r2SCAN+rVV10 gives (010)-oriented α-MoO3 with 0.8 HCl/nm² adsorbed on a previously adsorbate-free surface (A = 1.29 nm² per surface cell) (remark: from a provisional projection; the slab may be too thin) a mean H-Cl ICOHP (added H bonded to 1 Cl) of -7.90 eV and a mean H-Cl bond order ICOBI (added H bonded to 1 Cl) of 0.90.